Formula & Symmetry & System & Method & Remark & Result \\
\hline
uncovered (111) face of iridium & - & Cl atom (bonded to 3 Ir of the surface) of reacted GeCl4 (split into Cl3Ge (on Ir) and Cl (on Ir)), surface concentration Γ = 0.98 nm⁻² & r2SCAN ΔSCF on r2SCAN+rVV10 geometries & not checked against measurements; other products may be lower & Cl 2p3/2 binding energy plus the adsorbate-free surface's work function minus the 2p3/2 binding energy of Cl bonded to Ge in gaseous GeCl$_4$ -2.20 eV; Cl 2p3/2 CLS in the initial-state approximation, relative to Cl bonded to Ge in gas-phase GeCl$_4$, after addition of the adsorbate-free slab's work function 1.22 eV; electronic relaxation part of the work-function-corrected chlorine 2p3/2 XPS shift vs. Cl attached to Ge in GeCl$_4$ vapour (Φ of the adsorbate-free surface added) -3.42 eV \\
amorphous indium gallium oxide with an atomic In:Ga ratio of 1:2 & - & O atom (bonded to 2 In and 1 Ga at 1.89 to 2.20 Å), undefected host, quenched structure no. 1 & r2SCAN with semicore states & such values missed their lab check; a learned potential made the glass & C_Q(¹⁷O) 5.39 MHz \\
SiO$_2$/Si(001) under 1.5% biaxial compressive strain & - & mean line of the regular Si atoms inside the Si in a stack & HSE06 ΔSCF & one small model of the interface & Si 2p XPS peak position in binding energy (Si VBM at zero, calibrated to one measured peak) 99.18 eV \\
reaction LaI$_2$(OH)(g) + e⁻ → LaI$_2$⁺(g) + OH(g) + 2e⁻ & - & - & PBE0-D3(BJ)//ωB97X-D3(BJ) & not checked against measurements & reaction threshold energy from thermochemistry at 0 K 11.27 eV \\
breaking of the silicon–oxygen bond of Si(OSiH$_3$)(OH)$_2$-OSiH$_3$, a cluster mimicking SiO$_2$, by the F⁻ anion with the NH$_4$⁺ cation in water & - & associative mechanism, 3 additional explicit waters, preformed etchant complex at 1 mol/L & PBE0-D3(BJ)/SMD//B3LYP-D4 & this method missed its lab check; the change with temperature is unreliable & log₁₀(k$_{TST}$/s⁻¹) per bond (80 °C, [preassociated etchant] = 1 M) 1.4 \\
bare cubic TaN(100), distorted & - & reaction HfI4 → HfI3* + I*, 1.54 nm² supercell & r2SCAN+rVV10 & this method missed its lab check on barriers; its electronic state is in doubt; the ideal slab's distortion is peculiar to this cell & activation energy E$_a$ referenced to the adsorbed state 0.67 eV \\
a-InGaZnO$_4$ cooled at a rate of 3 × 10¹² K/s & - & In atom (bonded to 6 O; 3.79 Å from the defect) at an O vacancy (charge 0; the missing O was bonded to 2 Ga and 1 Zn; nearest metals Zn at 1.4 Å, Ga at 1.6 Å, Ga at 2.6 Å, Ga at 3.2 Å and Zn at 3.5 Å) & LAK on r2SCAN geometries & such values missed their lab check, which had only other elements; a learned potential made the glass & quadrupole coupling constant C_Q of ¹¹⁵In 167 MHz \\
zirconium dioxide & P4$_2$/nmc, tetragonal & Ce$_{\mathrm{Zr}}$ & HSE06 & not checked against measurements & lower limit of the stable charge states -1 e \\